## α-cristobalite SiO<sub>2</sub>(101) surface with 4.9 single silanol groups/nm², reaction O-SiH2(NEt2)* + NH2 → O-SiH(NEt2)* + NH3 (hydrogen abstraction by a radical; following O-H* + SiH2(NEt2)2 → O-SiH2(NEt2)* + HNEt2; the grafted Si is bonded to one O of the surface), 1.63 nm² cell
rev-vdW-DF2//r2SCAN+rVV10 results
remark: not checked against measurements; depends by tenths of an eV on whether the radical is hydrogen-bonded; depends on whether the radical takes a hydrogen bond
barrier height ΔE‡ referenced to the adsorbed reactant state: -0.05 eV
E<sub>TS</sub> relative to the separated reactants: -0.43 eV
reverse activation energy relative to the adsorbed products: 1.01 eV
overall barrier height including desorption, max(E<sub>j</sub> − E<sub>i</sub>) over all states i and later states j: 0.53 eV

## substitutional I atom in the top layer of Rh(111), I relaxes off the site
r2SCAN+rVV10 on rescaled rev-vdW-DF2 geometries results
remark: the same calculation in rev-vdW-DF2 missed its lab check on pure metals; the slab may have a lower magnetic state
E<sub>f</sub>(I_Rh) vs. HI(g) − 0.5 H<sub>2</sub>(g) and solid Rh: -1.13 eV
energy of segregation from the corresponding site 4.3 Å deep to this site (negative if favorable): -3.61 eV

## Be-Hf co-doped wurtzite AlN with 25% Be and 25% Hf on the cation sites, stress-free, one quasi-random Al24Be12Hf12N48 cell
r2SCAN+rVV10 results
average Born effective charge of N perpendicular to the c axis: -2.71 e
mean BEC of N along c: -3.00 e

## zincblende silicon carbide, carbon-site hafnium, neutral, Hf relaxed off the site, like an interstitial beside a vacancy, 1e20 defects/cm³
r2SCAN + T-matrix and Boltzmann transport results
remark: this method missed its lab check; may not be converged in the phonon mesh
drop in κ<sub>lat</sub> at T = 300 K: 76 %
increase in thermal resistivity at 300 K: 6.1 m K/kW